First-principles data

C10H16BrCuN4S2 (C2/c) by r2SCAN+rVV10 -> mh* along [10−1] 5.7 mₑ